Calculated properties

HSE06 on r²SCAN geometries gives the intrinsic stacking fault (ISF) on (111) in carbon (Fd-3m) (repeated every 47 Å) a calculated band gap of the unfaulted crystal of 5.296 eV.
HSE06 on r²SCAN geometries predicts that the (111) coherent twin boundary in zinc(II) selenide (F-43m) (a rotation twin, under 2% compressive biaxial strain in the plane, repeated every 36 Å) (remark: not checked against measurements) has a calculated band gap of the unfaulted crystal of 2.447 eV.
HSE06 on r²SCAN geometries predicts that the inclusion of four hexagonally stacked layers on (111) in BeTe (F-43m) (both faces together, repeated every 52 Å) (remark: not checked against measurements) has a calculated band gap of the unfaulted crystal of 2.690 eV.
HSE06 on r²SCAN geometries predicts that the (111) coherent twin boundary in boron nitride (F-43m) (a rotation twin, repeated every 36 Å) (remark: not checked against measurements) has a calculated band gap of the unfaulted crystal of 5.789 eV.
TASK on r²SCAN geometries predicts that the intrinsic stacking fault on (111) in BAs (F-43m) (under 2% tensile biaxial strain in the plane, repeated every 47 Å) (remark: not checked against measurements) has a calculated band gap of the unfaulted crystal of 1.517 eV.
TASK on r²SCAN geometries gives the intrinsic I1 fault on the (0001) plane in gallium(III) phosphide (P6₃mc) (repeated every 48 Å) (remark: not checked against measurements) a calculated band gap of the unfaulted crystal of 2.332 eV.
HSE06 on r²SCAN geometries predicts that the (1,2) SF on the (0001) plane of silicon carbide (P6₃mc) (4H polytype, Zhdanov numbers counted towards the Si face, repeated every 48 Å) has a calculated band gap of the unfaulted crystal of 3.139 eV.
HSE06 on r²SCAN geometries predicts that the coherent twin boundary on (111) in InSb (F-43m) (a rotation twin, under 3% compressive strain along the plane's normal, counting the work against that constant stress, repeated every 36 Å) (remark: not checked against measurements) has a calculated band gap of the unfaulted crystal of 0.322 eV.
r2SCAN predicts that the extrinsic-type stacking fault on the (0001) plane of gallium(III) nitride (P6₃mc) (repeated every 54 Å) (remark: not checked against measurements) has a calculated band gap of the unfaulted crystal of 2.367 eV.